Relaxed structures from a DFT study of N on Si's site at the Si core of the Frank partial of vacancy type in SiC (P63mc)

They can include metastable forms and reference structures, such as a clean host or a free molecule. Learned potentials proposed many of the starting structures, and made any amorphous part.

The defect in the dipole's cell (C360NSi359, net moment 1 μB), relaxed in r2SCAN:
720
Lattice="15.9459 -19.0004 0.0069 16.0182 19.0004 0.1043 0 0 12.3107" pbc="T T T"
C 14.197 -6.488 0.045
Si 24.797 -8.037 0.066
C 19.482 -6.54 0.062
Si 15.982 -5.927 0.059
Si 21.236 -5.859 0.066
C 16.031 -4.056 0.087
C 21.254 -3.992 0.082
C 10.71 -3.711 0.06
Si 17.793 -3.432 0.088
Si 12.55 -3.337 0.09
C 17.868 -1.56 0.111
Si 16.127 -0.931 0.128
C 16.107 0.933 0.144
C 8.987 2.863 0.114
C 14.284 3.411 0.142
C 19.455 3.433 0.12
Si 10.731 3.745 0.143
Si 21.221 3.952 0.117
Si 16.02 4.06 0.125
C 10.687 5.605 0.108
Si 7.116 5.747 0.064
C 21.269 5.82 0.107
C 16.004 5.932 0.105
Si 12.455 6.375 0.108
Si 17.763 6.574 0.097
C 7.126 7.656 0.063
C 12.466 8.254 0.091
C 17.765 8.464 0.083
Si 10.658 8.682 0.084
Si 15.989 9.079 0.085
C 10.662 10.564 0.068
C 12.693 -1.511 0.165
Si 10.982 -0.871 0.22
Si 21.36 -0.862 0.153
Si 14.377 1.552 0.175
Si 19.481 1.572 0.17
C 11.044 0.918 0.277
Si 9.223 1.022 0.388
C 21.232 1.015 0.362
Si 6.355 0.23 1.223
C 7.999 -3.322 1.406
Si 4.458 -2.308 1.424
C 4.493 -0.358 1.352
Si 0.786 0.323 1.444
C 16.781 -16.753 1.484
C 18.616 -14.199 1.524
C 13.226 -14.043 1.515
Si 15.027 -13.49 1.522
Si 20.405 -13.516 1.548
C 15.039 -11.57 1.546
C 9.71 -11.131 1.525
Si 13.282 -10.825 1.541
C 7.942 -8.4 1.506
Si 11.513 -8.153 1.541
C 6.165 -5.68 1.48
Si 7.97 -5.229 1.464
C 2.629 -2.904 1.455
C 6.348 2.285 1.479
Si 2.663 2.878 1.477
C 20.4 -11.585 1.573
Si 18.607 -10.993 1.561
C 18.599 -9.092 1.578
C 13.265 -8.933 1.555
C 23.924 -8.745 1.602
Si 16.83 -8.454 1.574
Si 22.118 -8.3 1.593
C 16.845 -6.564 1.595
C 22.118 -6.431 1.604
C 11.52 -6.27 1.555
Si 18.61 -5.931 1.603
Si 13.34 -5.833 1.586
Si 23.865 -5.701 1.604
C 18.645 -4.058 1.623
C 13.399 -3.983 1.625
C 23.843 -3.879 1.607
Si 15.183 -3.416 1.632
Si 20.395 -3.4 1.621
Si 9.818 -3.014 1.603
Si 25.494 -2.96 1.604
C 29.107 -2.932 1.592
C 20.476 -1.542 1.64
Si 24.202 -1.089 1.598
C 30.887 -0.307 1.571
C 25.093 0.531 1.568
Si 27.112 0.553 1.582
C 27.348 2.518 1.601
Si 29.178 3.021 1.601
C 22.028 3.132 1.647
Si 8.037 3.307 1.628
Si 23.839 3.683 1.612
C 8.028 5.218 1.615
C 23.888 5.562 1.615
C 18.628 5.939 1.639
Si 25.723 5.96 1.619
Si 9.775 6.098 1.64
Si 15.121 6.538 1.644
Si 20.407 6.498 1.631
C 9.796 7.982 1.625
Si 7.981 8.376 1.604
C 15.121 8.423 1.627
C 20.415 8.381 1.619
Si 23.986 8.707 1.617
Si 13.327 8.942 1.627
Si 18.653 9.074 1.62
C 13.318 10.841 1.611
C 18.641 10.972 1.607
Si 11.51 11.299 1.606
Si 22.201 11.407 1.604
Si 16.858 11.632 1.607
C 11.496 13.214 1.598
C 16.842 13.554 1.593
Si 13.216 14.088 1.595
Si 18.64 14.171 1.583
Si 14.969 16.753 1.576
C 15.277 -1.551 1.67
Si 13.55 -0.914 1.703
Si 18.714 -0.93 1.652
C 13.565 0.928 1.732
C 18.628 0.93 1.674
Si 16.916 1.567 1.685
N 21.87 1.575 1.668
C 11.675 3.321 1.694
C 16.874 3.443 1.667
Si 13.404 3.99 1.68
Si 18.615 4.07 1.656
C 13.368 5.842 1.651
C 9.952 -1.181 1.79
Si 11.826 1.506 1.791
C 8.766 -0.071 2.038
C 7.284 -0.562 2.607
Si 7.182 -2.513 2.9
Si 3.566 0.305 2.925
C 14.038 -16.692 3.029
Si 15.872 -16.098 3.029
Si 8.845 -7.858 3.043
C 8.833 -5.957 3.02
Si 5.313 -4.951 3.011
C 5.347 -3.006 2.973
C 1.718 -0.325 2.969
C 21.248 1.015 2.983
C 3.586 2.237 3.006
Si 5.403 2.909 3.028
C 15.912 -14.172 3.056
Si 17.712 -13.554 3.066
Si 12.374 -13.303 3.057
C 17.716 -11.634 3.094
C 12.378 -11.389 3.075
Si 15.941 -10.967 3.089
Si 21.264 -10.881 3.12
Si 10.628 -10.583 3.063
C 15.936 -9.071 3.107
C 21.252 -8.991 3.127
C 10.597 -8.689 3.07
Si 14.178 -8.366 3.1
Si 19.474 -8.429 3.122
Si 24.797 -8.037 3.142
C 14.197 -6.488 3.122
C 19.482 -6.539 3.139
C 24.799 -6.165 3.141
Si 15.983 -5.926 3.136
Si 21.237 -5.857 3.144
Si 10.661 -5.575 3.093
Si 26.521 -5.265 3.142
C 10.71 -3.711 3.138
Si 22.989 -3.302 3.145
C 26.493 -3.337 3.139
Si 28.155 -2.333 3.129
C 23.154 -1.402 3.142
Si 21.367 -0.858 3.125
C 28.043 -0.269 3.107
Si 29.955 0.356 3.109
Si 26.535 3.314 3.146
C 5.382 4.873 3.079
Si 7.116 5.748 3.141
C 7.126 7.656 3.14
C 10.662 10.565 3.146
C 21.303 10.838 3.145
C 15.973 10.981 3.148
Si 14.174 11.553 3.147
Si 19.539 11.582 3.143
C 14.148 13.494 3.135
C 19.529 13.503 3.125
Si 15.929 14.187 3.129
C 15.904 16.116 3.114
Si 17.728 16.749 3.097
C 16.032 -4.056 3.166
C 21.255 -3.99 3.154
Si 17.795 -3.431 3.167
Si 12.55 -3.337 3.169
C 17.871 -1.559 3.194
C 12.693 -1.511 3.246
Si 16.13 -0.932 3.211
C 16.114 0.933 3.239
Si 19.496 1.571 3.172
C 8.987 2.863 3.193
C 24.69 3.078 3.159
C 14.286 3.411 3.223
C 19.46 3.433 3.19
Si 10.731 3.745 3.222
Si 21.226 3.947 3.176
Si 16.022 4.06 3.209
C 26.592 5.234 3.158
C 10.686 5.605 3.187
C 21.271 5.816 3.155
C 16.005 5.932 3.187
Si 23.066 6.299 3.154
Si 12.455 6.375 3.187
Si 17.764 6.574 3.179
C 23.072 8.181 3.154
C 12.466 8.254 3.169
C 17.765 8.464 3.163
Si 10.658 8.683 3.162
Si 21.32 8.945 3.154
Si 15.989 9.079 3.164
Si 10.981 -0.871 3.299
Si 24.447 1.263 3.254
Si 14.382 1.551 3.264
C 11.044 0.917 3.358
Si 9.223 1.022 3.467
Si 6.355 0.23 4.301
C 4.492 -0.358 4.429
Si 7.97 -5.229 4.541
C 7.999 -3.322 4.484
C 2.629 -2.903 4.532
Si 4.457 -2.308 4.502
Si 0.791 0.324 4.52
C 16.784 -16.752 4.56
C 18.617 -14.198 4.601
C 13.233 -14.036 4.592
Si 15.032 -13.486 4.599
Si 20.406 -13.516 4.626
C 15.041 -11.567 4.623
C 9.729 -11.104 4.605
Si 18.608 -10.992 4.639
Si 13.283 -10.824 4.617
C 13.265 -8.931 4.632
C 7.943 -8.396 4.582
Si 11.512 -8.153 4.616
C 11.52 -6.269 4.631
C 6.165 -5.679 4.557
C 30.897 -0.306 4.644
Si 22.221 1.515 4.574
C 6.348 2.286 4.557
Si 2.664 2.879 4.554
C 20.401 -11.584 4.651
C 18.599 -9.091 4.655
C 23.923 -8.743 4.679
Si 16.831 -8.451 4.651
Si 22.117 -8.299 4.671
C 16.848 -6.56 4.672
C 22.117 -6.429 4.681
Si 18.615 -5.925 4.68
Si 13.34 -5.833 4.663
Si 23.866 -5.705 4.68
C 13.4 -3.983 4.703
C 18.657 -4.047 4.699
C 23.845 -3.885 4.681
Si 15.185 -3.416 4.71
Si 20.408 -3.372 4.687
Si 9.818 -3.014 4.68
Si 25.5 -2.977 4.678
C 29.113 -2.933 4.668
C 20.516 -1.492 4.691
Si 24.242 -1.099 4.678
Si 18.744 -0.924 4.724
C 25.345 0.43 4.67
Si 27.232 0.52 4.667
C 18.722 0.938 4.743
C 27.376 2.519 4.679
Si 29.193 3.029 4.679
Si 8.036 3.307 4.706
C 16.891 3.441 4.747
C 22.095 3.359 4.706
Si 23.877 3.799 4.69
Si 18.634 4.058 4.736
C 8.027 5.219 4.692
C 23.933 5.642 4.697
C 13.369 5.842 4.73
C 18.637 5.931 4.718
Si 25.752 5.999 4.698
Si 9.775 6.098 4.718
Si 15.122 6.538 4.723
Si 20.416 6.488 4.705
C 9.795 7.983 4.703
Si 7.98 8.377 4.682
C 15.121 8.424 4.706
C 20.419 8.375 4.694
Si 23.991 8.712 4.693
Si 13.327 8.942 4.705
Si 18.656 9.072 4.697
C 13.318 10.842 4.688
C 18.643 10.972 4.685
Si 11.51 11.3 4.683
Si 22.201 11.409 4.681
Si 16.858 11.631 4.684
C 11.496 13.216 4.675
C 16.842 13.554 4.67
Si 13.218 14.088 4.672
Si 18.639 14.172 4.661
Si 14.974 16.754 4.652
C 15.28 -1.552 4.751
Si 13.552 -0.916 4.782
C 13.568 0.926 4.815
Si 16.97 1.566 4.763
C 11.676 3.321 4.773
Si 13.406 3.99 4.76
C 9.951 -1.182 4.868
Si 11.828 1.506 4.872
C 8.765 -0.071 5.116
C 7.283 -0.563 5.684
Si 7.181 -2.513 5.978
C 1.72 -0.325 6.048
Si 3.566 0.305 6.003
C 14.05 -16.69 6.108
Si 15.878 -16.095 6.107
C 15.915 -14.169 6.134
Si 17.714 -13.552 6.144
Si 12.384 -13.297 6.136
Si 10.636 -10.571 6.144
Si 8.846 -7.855 6.12
C 8.833 -5.955 6.098
Si 5.313 -4.951 6.089
C 5.346 -3.005 6.05
C 3.586 2.238 6.083
Si 5.403 2.909 6.105
C 17.717 -11.633 6.171
C 12.383 -11.384 6.154
Si 15.943 -10.965 6.166
Si 21.264 -10.88 6.198
C 15.937 -9.069 6.184
C 21.252 -8.99 6.205
C 10.6 -8.68 6.151
Si 14.179 -8.365 6.177
Si 19.474 -8.426 6.199
Si 24.798 -8.036 6.22
C 14.199 -6.486 6.199
C 19.483 -6.536 6.217
C 24.8 -6.164 6.22
Si 15.985 -5.925 6.214
Si 21.236 -5.849 6.219
Si 10.661 -5.575 6.17
Si 26.523 -5.264 6.221
C 16.038 -4.054 6.243
C 21.256 -3.976 6.229
C 10.71 -3.711 6.216
Si 17.803 -3.427 6.243
Si 12.55 -3.337 6.246
Si 23.001 -3.31 6.224
C 26.499 -3.332 6.218
Si 28.172 -2.334 6.21
C 23.181 -1.416 6.221
Si 21.391 -0.891 6.243
C 28.112 -0.273 6.196
Si 29.983 0.354 6.194
C 21.362 0.936 6.242
Si 24.612 1.24 6.192
C 24.702 3.082 6.222
Si 26.559 3.323 6.222
C 5.382 4.873 6.157
C 26.602 5.245 6.234
Si 7.116 5.748 6.219
C 21.281 5.836 6.246
Si 23.075 6.326 6.234
C 7.125 7.657 6.218
C 23.076 8.199 6.233
C 12.466 8.255 6.247
C 17.768 8.462 6.24
Si 10.658 8.684 6.239
Si 21.321 8.948 6.232
Si 15.991 9.078 6.241
C 10.662 10.566 6.223
C 21.303 10.84 6.222
C 15.974 10.981 6.226
Si 14.174 11.553 6.224
Si 19.538 11.583 6.22
C 14.148 13.494 6.213
C 19.528 13.504 6.203
Si 15.93 14.187 6.207
C 15.905 16.117 6.192
Si 17.729 16.75 6.175
C 17.89 -1.553 6.267
C 12.693 -1.512 6.323
Si 16.144 -0.933 6.286
C 16.143 0.932 6.308
Si 14.399 1.55 6.337
Si 19.593 1.556 6.274
C 8.987 2.863 6.27
C 14.294 3.41 6.3
C 19.5 3.423 6.268
Si 10.731 3.746 6.3
Si 21.261 3.969 6.259
Si 16.031 4.057 6.285
C 10.686 5.605 6.264
C 16.009 5.931 6.263
Si 12.455 6.376 6.265
Si 17.77 6.57 6.255
Si 10.981 -0.872 6.377
C 11.043 0.917 6.435
Si 9.222 1.022 6.545
Si 6.354 0.23 7.379
C 4.491 -0.358 7.508
C 16.786 -16.751 7.64
C 6.164 -5.679 7.635
Si 7.97 -5.229 7.62
C 7.999 -3.322 7.561
C 2.628 -2.902 7.611
Si 4.457 -2.307 7.58
Si 0.795 0.324 7.603
C 6.347 2.286 7.635
Si 2.665 2.88 7.632
C 18.618 -14.197 7.68
C 13.237 -14.034 7.671
Si 15.034 -13.484 7.677
Si 20.406 -13.515 7.704
C 15.043 -11.566 7.701
C 20.401 -11.584 7.728
C 9.731 -11.1 7.681
Si 18.608 -10.991 7.717
Si 13.286 -10.821 7.696
C 18.599 -9.09 7.733
C 13.266 -8.929 7.71
Si 16.831 -8.451 7.729
C 7.944 -8.391 7.661
Si 22.116 -8.296 7.748
Si 11.514 -8.149 7.696
C 11.521 -6.267 7.71
Si 13.341 -5.832 7.741
C 30.908 -0.306 7.732
C 25.368 0.427 7.695
Si 27.253 0.519 7.73
C 16.841 13.555 7.748
Si 18.639 14.172 7.739
Si 14.978 16.755 7.734
C 23.922 -8.741 7.757
C 16.848 -6.561 7.751
C 22.116 -6.424 7.759
Si 18.614 -5.926 7.758
Si 23.867 -5.706 7.76
C 18.656 -4.05 7.778
C 13.402 -3.983 7.78
C 23.848 -3.887 7.763
Si 15.188 -3.415 7.786
Si 20.407 -3.382 7.777
Si 9.818 -3.015 7.758
Si 25.504 -2.976 7.761
C 29.116 -2.936 7.75
C 15.285 -1.551 7.824
C 20.517 -1.516 7.795
Si 24.249 -1.098 7.751
Si 18.754 -0.925 7.806
C 18.745 0.939 7.828
Si 16.988 1.565 7.838
C 27.382 2.523 7.756
Si 29.199 3.031 7.757
Si 8.036 3.307 7.783
C 11.678 3.321 7.848
C 16.901 3.44 7.822
C 22.102 3.351 7.809
Si 23.883 3.799 7.768
Si 13.408 3.99 7.834
Si 18.648 4.052 7.81
C 8.027 5.219 7.77
C 23.936 5.645 7.766
C 13.369 5.842 7.806
C 18.642 5.928 7.794
Si 25.756 6.003 7.775
Si 9.774 6.099 7.795
Si 15.123 6.537 7.799
Si 20.417 6.499 7.784
C 9.794 7.984 7.78
Si 7.98 8.379 7.76
C 15.122 8.423 7.782
C 20.418 8.383 7.773
Si 23.994 8.72 7.772
Si 13.327 8.942 7.782
Si 18.656 9.074 7.775
C 13.318 10.843 7.766
C 18.642 10.973 7.762
Si 11.51 11.301 7.761
Si 22.201 11.409 7.759
Si 16.858 11.632 7.762
C 11.496 13.217 7.754
Si 13.22 14.088 7.751
C 9.95 -1.182 7.945
Si 13.555 -0.916 7.857
C 13.574 0.926 7.885
Si 11.831 1.506 7.946
Si 22.239 1.502 7.903
C 8.764 -0.072 8.193
C 7.283 -0.563 8.762
C 5.346 -3.006 9.128
Si 7.181 -2.514 9.056
C 1.719 -0.325 9.13
Si 3.566 0.305 9.084
Si 24.519 1.262 9.12
C 14.046 -16.69 9.188
Si 15.876 -16.096 9.186
C 15.914 -14.17 9.212
Si 17.713 -13.553 9.223
Si 12.383 -13.297 9.213
C 17.717 -11.633 9.249
C 12.383 -11.384 9.231
Si 15.942 -10.966 9.245
Si 10.636 -10.571 9.223
C 10.6 -8.68 9.23
Si 8.846 -7.855 9.201
C 8.833 -5.955 9.177
Si 10.661 -5.575 9.249
Si 5.313 -4.951 9.167
C 3.586 2.238 9.162
Si 5.403 2.909 9.184
C 5.382 4.873 9.235
Si 21.263 -10.88 9.275
C 15.936 -9.07 9.262
C 21.252 -8.99 9.282
Si 14.178 -8.365 9.256
Si 19.474 -8.427 9.278
Si 24.797 -8.036 9.299
C 14.198 -6.487 9.278
C 19.482 -6.537 9.295
C 24.8 -6.165 9.3
Si 15.985 -5.925 9.292
Si 21.235 -5.85 9.301
Si 26.523 -5.265 9.301
C 16.037 -4.054 9.32
C 21.253 -3.978 9.318
C 10.711 -3.711 9.293
Si 17.802 -3.428 9.321
Si 12.551 -3.337 9.323
Si 22.997 -3.309 9.302
C 26.497 -3.334 9.301
Si 28.167 -2.333 9.289
C 17.887 -1.554 9.344
C 23.169 -1.416 9.298
C 28.092 -0.272 9.276
Si 29.974 0.355 9.276
C 8.987 2.863 9.347
C 24.703 3.091 9.295
Si 26.551 3.324 9.3
Si 21.253 3.98 9.346
C 26.603 5.246 9.309
C 10.686 5.605 9.341
Si 7.116 5.748 9.297
C 21.277 5.842 9.327
C 16.008 5.931 9.338
Si 23.074 6.325 9.309
Si 12.455 6.376 9.341
Si 17.769 6.571 9.329
C 7.125 7.657 9.296
C 23.076 8.199 9.309
C 12.466 8.254 9.324
C 17.768 8.462 9.316
Si 10.658 8.683 9.317
Si 21.321 8.948 9.311
Si 15.991 9.078 9.318
C 10.662 10.565 9.301
C 21.303 10.84 9.301
C 15.974 10.981 9.304
Si 14.174 11.553 9.303
Si 19.538 11.583 9.298
C 14.148 13.494 9.292
C 19.529 13.504 9.281
Si 15.929 14.187 9.286
C 15.905 16.117 9.274
Si 17.729 16.75 9.255
C 12.693 -1.512 9.397
Si 16.142 -0.932 9.361
Si 21.375 -0.896 9.357
C 16.139 0.933 9.378
Si 14.397 1.551 9.409
Si 19.564 1.557 9.394
C 14.292 3.41 9.374
C 19.494 3.425 9.356
Si 10.731 3.746 9.375
Si 16.03 4.057 9.357
Si 10.981 -0.872 9.452
C 11.043 0.917 9.508
C 21.308 0.931 9.464
Si 9.223 1.022 9.62
Si 6.355 0.229 10.456
C 7.999 -3.322 10.639
C 4.493 -0.358 10.586
C 16.782 -16.752 10.719
C 13.23 -14.038 10.749
C 7.943 -8.396 10.74
C 6.165 -5.68 10.713
Si 7.97 -5.229 10.698
C 2.629 -2.903 10.689
Si 4.458 -2.308 10.658
Si 0.788 0.324 10.683
C 25.259 0.461 10.723
C 6.348 2.286 10.712
Si 2.664 2.879 10.711
C 18.617 -14.199 10.758
Si 15.03 -13.487 10.756
Si 20.405 -13.516 10.781
C 15.04 -11.568 10.779
C 20.401 -11.585 10.806
C 9.728 -11.105 10.757
Si 18.607 -10.992 10.795
Si 13.283 -10.824 10.775
C 18.599 -9.091 10.811
C 13.265 -8.931 10.789
C 23.923 -8.744 10.835
Si 16.831 -8.452 10.807
Si 22.117 -8.3 10.826
Si 11.512 -8.153 10.776
C 16.847 -6.561 10.829
C 22.117 -6.43 10.836
C 11.52 -6.27 10.79
Si 18.613 -5.926 10.836
Si 13.34 -5.833 10.819
Si 23.865 -5.705 10.839
C 23.842 -3.884 10.843
Si 9.818 -3.014 10.835
Si 25.497 -2.975 10.842
C 29.11 -2.932 10.831
Si 24.23 -1.101 10.824
C 30.89 -0.306 10.814
Si 27.182 0.53 10.79
C 27.365 2.519 10.832
Si 29.186 3.026 10.834
Si 23.876 3.796 10.841
C 8.027 5.219 10.847
C 23.931 5.64 10.841
Si 7.98 8.377 10.837
C 13.318 10.842 10.844
C 18.642 10.972 10.84
Si 11.51 11.3 10.839
Si 22.201 11.409 10.838
Si 16.858 11.631 10.84
C 11.496 13.215 10.833
C 16.842 13.554 10.826
Si 13.217 14.089 10.83
Si 18.639 14.171 10.817
Si 14.971 16.754 10.814
C 13.399 -3.983 10.858
C 18.653 -4.05 10.858
Si 15.184 -3.416 10.863
Si 20.403 -3.379 10.867
C 15.28 -1.551 10.898
C 20.504 -1.502 10.902
Si 13.551 -0.915 10.932
Si 18.734 -0.926 10.892
C 18.698 0.935 10.92
Si 16.955 1.566 10.919
Si 8.037 3.307 10.861
C 11.676 3.321 10.925
C 16.885 3.441 10.898
C 22.087 3.366 10.895
Si 13.406 3.99 10.909
Si 18.628 4.061 10.885
C 13.368 5.842 10.882
C 18.635 5.933 10.871
Si 25.751 5.998 10.85
Si 9.775 6.098 10.873
Si 15.122 6.537 10.875
Si 20.414 6.492 10.866
C 9.795 7.982 10.858
C 15.121 8.423 10.859
C 20.418 8.378 10.854
Si 23.991 8.712 10.852
Si 13.327 8.942 10.859
Si 18.655 9.072 10.853
C 9.951 -1.182 11.022
C 13.566 0.927 10.957
Si 11.827 1.506 11.02
Si 22.168 1.53 11.106
C 8.765 -0.071 11.27
C 7.284 -0.563 11.84
Si 7.182 -2.513 12.133
Si 5.313 -4.952 12.245
C 5.347 -3.006 12.206
C 1.719 -0.326 12.206
Si 3.566 0.305 12.16
Si 24.421 1.273 12.196
C 3.586 2.237 12.239
C 14.034 -16.693 12.265
Si 15.87 -16.098 12.263
C 15.91 -14.173 12.29
Si 17.711 -13.555 12.3
Si 12.373 -13.303 12.292
C 17.716 -11.634 12.327
C 12.378 -11.389 12.31
Si 15.941 -10.968 12.322
Si 10.628 -10.584 12.303
C 15.936 -9.072 12.34
C 10.597 -8.689 12.31
Si 14.178 -8.366 12.334
Si 8.845 -7.858 12.279
C 8.833 -5.957 12.255
Si 10.661 -5.575 12.327
Si 5.403 2.908 12.261
C 5.382 4.873 12.313
C 15.904 16.116 12.35
Si 17.728 16.749 12.332
Si 21.264 -10.881 12.353
C 21.252 -8.992 12.36
Si 19.473 -8.429 12.355
C 24.799 -6.166 12.377
Si 26.52 -5.266 12.379
Si 22.986 -3.303 12.38
C 26.49 -3.339 12.378
Si 28.148 -2.332 12.367
C 23.147 -1.403 12.379
C 28.012 -0.268 12.355
Si 29.944 0.357 12.355
C 24.688 3.08 12.362
Si 26.53 3.315 12.374
C 26.592 5.235 12.387
Si 23.065 6.298 12.391
C 23.072 8.18 12.389
Si 21.32 8.945 12.39
C 21.303 10.838 12.378
C 15.973 10.981 12.381
Si 14.174 11.553 12.38
Si 19.538 11.582 12.376
C 14.148 13.494 12.369
C 19.529 13.503 12.359
Si 15.929 14.187 12.363
